DFT results

| Compound | Case | Functional | Remark | Result |
|---|---|---|---|---|
| a free-standing (100) film of 6 cation layers cut from monoclinic (P21/c) HfO2 | at -3% biaxial strain, bare | r2SCAN+rVV10 | not checked against measurements; the k-mesh can miss a band edge | ionisation energy (mean of both faces) 7.61 eV; electron affinity (mean of both faces) 3.15 eV; theoretical band gap (counting any surface states) 4.47 eV |
| slab model of the orthorhombic Pca21 Hf0.5Zr0.5O2 (111) surface (free-standing, 5 cation layers) | polar axis along c, alternating Hf and Zr planes, 5 H2O adsorbed per 45 Å² surface cell on each side | r2SCAN+rVV10 | not checked against measurements; some molecules are loosely bound and turn easily; sensitive to the arrangement of H; the k-mesh can miss a band edge | ionisation energy (polarization's positive face) 4.01 eV; ionisation energy (polarization's negative face) 6.61 eV; electron affinity (polarization's positive face) 0.68 eV; electron affinity (polarization's negative face) 3.28 eV; theoretical band gap (counting any surface states) 3.33 eV |
| slab model of the orthorhombic Pca21 ZrO2 (011) surface (free-standing, 8 cation layers) | polar along c, added NH2⁻/H⁺ ion pairs at 1 per 38 Å² cell, anion on the positive face and cation on the negative | HSE06 on r2SCAN+rVV10 geometries | this method missed its lab check; sensitive to the arrangement of H; the k-mesh can miss a band edge | ionisation energy (from the bulk band edge, polarization's positive face) 7.78 eV; ionisation energy (from the bulk band edge, polarization's negative face) 6.78 eV |